{"formula": "ScPOTeSe2", "sg": "P1, no. 1", "case": "fixed AlPOTeSe2 cell", "xc": "r2SCAN", "remark": "doubtful", "average high-frequency dielectric constant": 6.586, "polarization-averaged long-wavelength refractive index": 2.566}
{"formula": "YNb2Ge2", "sg": "I4/mmm, no. 139", "case": "fixed YV2Ge2 cell", "xc": "PBEsol", "lowest optical-branch frequency at the BZ center (negative for an imaginary mode) [1/cm]": 159.6}
{"formula": "PdFeOTe", "sg": "P4/nmm, no. 129", "xc": "mBEEF", "remark": "doubtful: it relaxed to a cell whose proportions differ from the given one's by over 8%", "mean atomic volume [A^3/atom]": 17}
{"formula": "Sc5Ga3N8", "sg": "P4mm, no. 99", "xc": "PBEsol", "remark": "without LO-TO splitting", "top zone-centre optical mode [1/cm]": 713}